Q: What does r2SCAN+rVV10 give for the trigonal Ni₂In₃ (0001)/cubic GaP (111)B interface?
A: The shortest nearest-neighbor distance across the interface is 2.59 Å and the interface dipole (ID) is -0.0652 eV.

Q: What does r2SCAN+rVV10 with HSE06 band edges give for a fcc Cu (100)/orthorhombic ScAlN₂ (010) [wurtzite (10-10)] stack (remark: this method failed a lab check: a barrier's change between two metals on one substrate)?
A: The Schottky barrier height for electrons is 2.23 eV and the Schottky barrier height for holes is 1.98 eV.

Task: estimate the HSE06 + spin-orbit coupling result for Al0.8125Ga0.1875Sb/In0.0625Ga0.9375As0.3125Sb0.6875 on GaSb(001).
Answer: ΔEc (In₀.₀₆₂₅Ga₀.₉₃₇₅As₀.₃₁₂₅Sb₀.₆₈₇₅ relative to Al₀.₈₁₂₅Ga₀.₁₈₇₅Sb) -0.763 eV, ΔEv (Al₀.₈₁₂₅Ga₀.₁₈₇₅Sb relative to In₀.₀₆₂₅Ga₀.₉₃₇₅As₀.₃₁₂₅Sb₀.₆₈₇₅) -0.307 eV, calculated bandgap of Al₀.₈₁₂₅Ga₀.₁₈₇₅Sb 1.37 eV and calculated bandgap of In₀.₀₆₂₅Ga₀.₉₃₇₅As₀.₃₁₂₅Sb₀.₆₈₇₅ 0.301 eV

Task: estimate the r2SCAN+rVV10 with HSE06 band edges result for the PbFCl-type NdSF (001)/rhombohedral RbLaSe₂ (101̄1) heterointerface (remark: 4f levels left out).
Answer: ΔEv (NdSF relative to RbLaSe₂) -0.761 eV and ΔEc (NdSF relative to RbLaSe₂) -1.58 eV

Q: What does r2SCAN+rVV10 give for Fm-3m NaF(100) on F-43m CdTe(100)?
A: The work of separation W_sep is 0.312 J m⁻², the shortest nearest-neighbor distance across the interface is 2.38 Å and the interface dipole (ID) is -1.36 eV.

Task: estimate the r2SCAN+rVV10 result for the cubic InAs (111)A/rhombohedral Bi₂Te₃ (0001) interface.
Answer: shortest nearest-neighbor distance across the interface 2.56 Å and interface dipole (ID) 0.0822 eV

Task: estimate the DFT-r2SCAN result for the Ir/Cd₂SeTe (001) interface.
Answer: interfacial energy per unit area (γ_int) 1.42 J m⁻²

Task: estimate the r2SCAN+rVV10 result for the hexagonal Cd (0001)/cubic C (111) interface (remark: this method failed a lab check: work of separation).
Answer: work of separation W_sep 0.731 J m⁻²